formula & system & theory & remark & energy change on moving the solute from a substitutional site in bulk NiSi to the segregation site [eV] \\
\hline
silicon substituted for nickel at the (110) twin boundary in MnP-structured NiSi & substituting on the most compressed Ni site, one antisite atom per 0.68 nm² & r2SCAN & not checked against measurements & -0.16 \\